amorphous SiO2 (OH/Si = 1/6, modeled as Si36O75H6), one H2O molecule, at one cell's lowest site, centred 2.45 Å from the nearest atom of the undisturbed glass, closest contact O to H 1.73 Å
functional: r2SCAN+rVV10
remark: not checked against measurements; the glass is a bond-switching model
incorporation energy relative to the isolated gas species (negative if bound): -0.75 eV
zero-point energy correction to the solution energy: 0.09 eV